compound	symmetry	theory	formation energy per atom [eV per atom]	measured
Cr3Sb	Pm-3n	r2SCAN	0.15	-
CaNiSc2	Pmc21	r2SCAN	-0.21	-
alpha-As2Te3	-	r²SCAN+rVV10	-0.01	formation enthalpy = -37.7 kJ/mol (monoclinic, 298.15 K)
InHf3N5	Cm	r2SCAN	-1.41	-
AuP2	C2/c	r²SCAN+rVV10	-0.07	-
CoS6Sc2Sr	C2/m	r2SCAN	-1.57	-
CuSi2W	Cm	r2SCAN	-0.20	-
BO6Sn2V	P1	r²SCAN+rVV10	-1.91	-
BiMoO5Sm	P-1	r²SCAN+rVV10	-2.43	-
Ba2CuTe3	Pnma	r2SCAN	-1.37	-
FeGeScSe5	Cm	r²SCAN+rVV10	-0.79	-
Eu2Se5Y2	P21/c	r2SCAN	-2.26	-
Ba3MgTe4	P21/m	r2SCAN	-1.83	-
Na3Mn2P3	R-3m	r2SCAN	-0.30	-
AlMoO3	R-3	r2SCAN	-2.55	-
AgGa2O6Zr	P2/m	r2SCAN	-2.06	-
Al4BiSc	I4/mmm	r²SCAN+rVV10	-0.29	-
AgGeSiTe4	P21/c	r²SCAN+rVV10	0.00	-
Be3C2Mg	P63mc	r²SCANh	-0.02	-
CCu2Se3	P1	r²SCAN+rVV10	-0.05	-
Bi3LaO6	P1	r²SCAN+rVV10	-1.93	-
NaPdZn	P2/m	r2SCAN	-0.38	-
Ba2BiRbTe	Pnma	r²SCAN+rVV10	-1.32	-
SiTa4	P2/c	r2SCAN	-0.33	-
N5Nb2ScZn	Cmcm	r2SCAN	-1.06	-
Pt2SeO5	P-1	r²SCAN+rVV10	-0.57	-
Cu2Ge2MoTe5	P2/c	r²SCAN+rVV10	0.00	-
AlCa3Sb4Sc	P1	r2SCAN	-0.99	-
AgKO2Tm	P21/m	r2SCAN	-2.42	-
B3I2N3	Pc	r²SCAN+rVV10	-1.05	-
CoGa2Te6V	C2/m	r²SCAN+rVV10	-0.33	-
NbPS	Immm	r2SCAN	-0.96	-